Calculated properties

According to r2SCAN on r2SCAN+rVV10 geometries, a C atom (in C7H12NZr; bonded to H, 2 C and Zr; one of 5 alike) of the adsorbed product of the step O-Zr(C5H5)(NMe2)2* → O-ZrH(C5H5)(NMe2)* + MeN=CH2 (earlier: ZrCp(NMe2)3 binds at O-H and loses NMe2 as HNMe2) on α-cristobalite SiO2(101) slab with single (Q3) silanols at a coverage of 4.9 nm⁻² (at a coverage of 0.61/nm²) (remark: the product may have lower forms) has a ground-state QTAIM charge of C of -0.17 e, a Q_Bader of C (final state, incl. core-hole charge) of -1.27 e, a ΔN_Bader of the adsorbate (core-hole state minus ground state, overestimates charge transfer) of 0.10 and a spread of initial-state C 1s binding-energy shifts over like sites (maximum minus minimum) of 0.14 eV.